We ran B2GP-PLYP-D3(BJ)//ωB97X-D3(BJ) on the gas-phase dissociative ionization e⁻ + PtCp2 → PtCp + Cp⁺ + 2 e⁻ (remark: not checked against measurements) and found that its thermodynamic energy threshold E_thr at 0 K is 11.91 eV. We ran CCSD(T)//ωB97X-D3(BJ) on the gas-phase dissociative electron attachment e⁻ + TiCpF2 → TiF2 + Cp⁻ (remark: not checked against measurements) and found that its thermodynamic energy threshold E_thr at 0 K is 2.57 eV. We ran B2GP-PLYP-D3(BJ)//ωB97X-D3(BJ) on the gas-phase dissociative ionization e⁻ + Sb(SiMe3)Cl2 → Sb(SiMe3)Cl⁺ (rearranged) + Cl + 2 e⁻ (remark: not checked against measurements) and found that its thermodynamic energy threshold E_thr at 0 K is 10.58 eV. We ran PBE0-D3(BJ)//ωB97X-D3(BJ) on the gas-phase dissociative ionization e⁻ + SnCl3(hfac) → SnCl2(hfac)⁺ + Cl + 2 e⁻ (hfac: hexafluoroacetylacetonato) (remark: not checked against measurements) and found that its thermodynamic energy threshold E_thr at 0 K is 10.86 eV.